DFT results

r2SCAN+rVV10 gives a top Sn atom (originally bonded to 5 O and 1 F) carrying 2 OiPr (the surface has 2 F fewer) on fluorinated rutile SnO2(110), with 9.3 F per nm² (1.29 nm² cell) (remark: a state may be metastable; sensitive to the slab's thickness) an atomic charge of Sn from Bader analysis of 2.57 e, a Σq_Bader over the ligands of -1.05 e, an outward relaxation of the Sn atom of 1.14 angstrom, a length of the shortest bond between Sn and a surface atom of 2.11 angstrom and a N_b(Sn–surface), remaining of 3.
r2SCAN+rVV10 predicts that a top Sn atom (originally bonded to 6 F) carrying 1 CO on SnF₄(001) (1.65 nm² cell) (remark: a state may be metastable) has an atomic charge of Sn from Bader analysis of 2.82 e, a Σq_Bader over the ligands of 0.14 e, an outward relaxation of the Sn atom of -0.27 angstrom, a length of the shortest bond between Sn and a surface atom of 1.95 angstrom and a N_b(Sn–surface), remaining of 4.